First-principles data

According to PET-OMat-S (machine-learned potential), the europium(II) hydride(0 1 0) surface (#62) (7.3 Å thick layer) has a surface energy of 0.59 J/m2.

According to HSE06 hybrid DFT, the RuPt<sub>2</sub>(0 0 1) surface (#139) (5.8 Å thick layer) (remark: doubtful: it includes the strain energy of another functional's geometry) has a surface energy of 1.84 J/m2.

At the r2SCAN meta-GGA level, the Ti<sub>6</sub>RhCu(1 0 0) surface (#139) (10.6 Å thick layer) shows a surface energy of 1.98 J/m2.

At the DFT-LDA level, the (010) surface of Ca2Cu2Sn (C2/c) (5.6 Å film) (remark: doubtful: it includes the strain energy of another functional's geometry) shows a surface energy of 0.85 J/m2.

At the r2SCAN+D3(BJ)-ATM+SOC level, the YAuSi(11-20) surface (#186) (4.3 Å thick layer) (remark: doubtful) shows a surface energy of 1.61 J/m2.

According to r2SCAN+SOC, the (010) surface of CsBr3 (Pnma) (13.1 Å film) (remark: doubtful: it includes the strain energy of another functional's geometry) has a surface energy of 0.09 J/m2.

According to HSE06 hybrid DFT, the LaSc<sub>2</sub>Ni(1 1 0) surface (#123) (9.2 Å thick layer) (remark: doubtful: it includes the strain energy of another functional's geometry) has a surface energy of 0.90 J/m2.

According to BEEF-vdW, the Ti<sub>3</sub>Cu<sub>2</sub>Al<sub>4</sub>(0 1 0) surface (#12) (8.5 Å thick layer) (remark: doubtful: it includes the strain energy of another functional's geometry) has a surface energy of 1.75 J/m2.

According to r2SCAN meta-GGA, the Pb<sub>2</sub>SnSTe<sub>2</sub>(11-20) surface (#164) (6.6 Å thick layer) has a surface energy of 0.49 J/m2.

At the HSE06 hybrid DFT level, the Co<sub>2</sub>AgSn<sub>4</sub>(0001) surface (#166) (9.0 Å thick layer) (remark: doubtful: it includes the strain energy of another functional's geometry) shows a surface energy of 1.01 J/m2.

At the HISS+SOC level, the CaRhSiN(1 0 0) surface (#129) (7.7 Å thick layer) (remark: doubtful: it includes the strain energy of another functional's geometry) shows a surface energy of 1.46 J/m2.

According to GGA-PBEsol, the TlCrOsO<sub>6</sub>(11-20) surface (#149) (10.2 Å thick layer) has a surface energy of 0.10 J/m2.

According to PET-OMAD-S (machine-learned potential), the (101) surface of CaTaIr (P4/nmm) (7.5 Å film) has a surface energy of 1.52 J/m2.

At the HSE06 hybrid DFT level, the (110) surface of In2SbBi (I-42d) (9.4 Å film) (remark: doubtful: it includes the strain energy of another functional's geometry) shows a surface energy of 0.34 J/m2.

According to r2SCAN meta-GGA, the (100) surface of MgAg2GeS4 (I-4) (14.1 Å film) has a surface energy of 0.63 J/m2.

At the GAM level, the YPt<sub>2</sub>Al(11-20) surface (#194) (10.8 Å thick layer) (remark: doubtful: it includes the strain energy of another functional's geometry) shows a surface energy of 1.34 J/m2.

According to DFT-LDA, the strontium trisulfide(1 0 0) surface (#41) (10.1 Å thick layer) (remark: doubtful: it includes the strain energy of another functional's geometry) has a surface energy of 0.40 J/m2.

At the optPBE-vdW level, the NbVO<sub>5</sub>(1 0 0) surface (#129) (10.2 Å thick layer) (remark: doubtful: it includes the strain energy of another functional's geometry) shows a surface energy of 0.83 J/m2.

At the r2SCAN meta-GGA level, the La<sub>5</sub>In<sub>3</sub>(1 0 1) surface (#140) (11.0 Å thick layer) shows a surface energy of 0.83 J/m2.

According to HSEsol, the Co<sub>3</sub>Zn(10-10) surface (#166) (6.5 Å thick layer) (remark: doubtful: it includes the strain energy of another functional's geometry) has a surface energy of 2.01 J/m2.

At the HISS level, the (010) surface of In2VO5 (Cmcm) (10.7 Å film) (remark: doubtful: it includes the strain energy of another functional's geometry) shows a surface energy of 1.32 J/m2.

At the r2SCAN meta-GGA level, the tin dioxide(0 0 1) surface (#62) (5.6 Å thick layer) shows a surface energy of 0.92 J/m2.

According to BLYP, the (11-20) surface of ZrCrAlC (P-6m2) (4.6 Å film) (remark: doubtful: it includes the strain energy of another functional's geometry) has a surface energy of 1.46 J/m2.

According to HSE06 hybrid DFT, the (100) surface of Sr3BiS4 (I4/mmm) (6.0 Å film) (remark: doubtful: it includes the strain energy of another functional's geometry) has a surface energy of 0.40 J/m2.

According to r2SCAN+SOC, the potassium tetrachloroaurate(0 0 1) surface (#14) (18.1 Å thick layer) (remark: doubtful: it includes the strain energy of another functional's geometry) has a surface energy of 0.13 J/m2.

At the rev-vdW-DF2 level, the Sr<sub>2</sub>Pt<sub>2</sub>Sn(1 0 0) surface (#15) (9.8 Å thick layer) (remark: doubtful: it includes the strain energy of another functional's geometry) shows a surface energy of 0.91 J/m2.

According to r2SCAN+rVV10, the V<sub>3</sub>C(1 0 0) surface (#62) (8.2 Å thick layer) has a surface energy of 3.81 J/m2.

According to PET-OMat-S (machine-learned potential), the BaAu<sub>2</sub>(1 0 0) surface (#141) (8.9 Å thick layer) has a surface energy of 0.54 J/m2.

At the GGA-PBEsol level, the Ca<sub>2</sub>Mg<sub>5</sub>Y(1 0 0) surface (#139) (5.3 Å thick layer) shows a surface energy of 0.75 J/m2.

At the GGA-PBEsol level, the (010) surface of La8AgSn2 (C2/m) (8.0 Å film) shows a surface energy of 0.82 J/m2.

At the vdW-DF level, the Ru<sub>5</sub>Pt<sub>2</sub>(0 1 0) surface (#71) (5.7 Å thick layer) (remark: doubtful: it includes the strain energy of another functional's geometry) shows a surface energy of 2.52 J/m2.

According to PET-OMAD-S (machine-learned potential), the TiAuZn<sub>2</sub>(1 1 0) surface (#225) (4.4 Å thick layer) has a surface energy of 1.30 J/m2.